formula & space group & case & method & result \\
\hline
rubidium metaarsenite (RbAsO₂) & Pbcm & (100)-oriented surface & r²SCAN+rVV10 & ionization potential 5.88 eV \\
Ti4Ir3 & I4/mmm & - & r²SCAN & calculated band-gap energy 0.00 eV \\
MnFeCo2 & P4/mmm & - & r²SCAN & density ρ 8.28 g/cm3; energy relative to competing phases 15 meV/atom; cohesive energy of the solid 4.53 eV/atom; DOS at EF 0.31 per eV per atom \\
CoGa₄Al(112) surface & I4/mcm & spin-paired calculation & GGA-PBEsol & surface energy σ 1.18 J m-2 \\
AuCd-type MoIr & - & - & r²SCAN & modulus of elasticity in shear 182 GPa; tensile modulus 462 GPa \\
magnesium germanium diphosphide (MgGeP₂) & I4̄2d & - & DFT-LDA & formation enthalpy -0.30 eV/atom \\
ZnGaPS & Pmm2 & - & r²SCAN & formation enthalpy -0.67 eV/atom \\
ordered ZnSn₀.₅Ge₀.₅P₂ & I4̄ & - & r²SCAN & density ρ 4.36 g/cm3; energy relative to competing phases 7 meV/atom; cohesive energy of the solid 3.23 eV/atom \\
CsY₂CuSe₄ & Cmcm & - & r²SCAN & modulus of elasticity in shear 28 GPa; tensile modulus 70 GPa \\
Sc₂GeN(101̄0) surface & P6₃/mmc & - & r²SCAN+rVV10 & work function 3.28 eV \\
monoclinic potassium hexabromotellurate(IV) & - & (102̄)-oriented surface & r²SCAN+rVV10 & ionization potential 6.43 eV \\
Fe₅B₆ & Cmmm & - & r²SCAN & formation enthalpy -0.19 eV/atom \\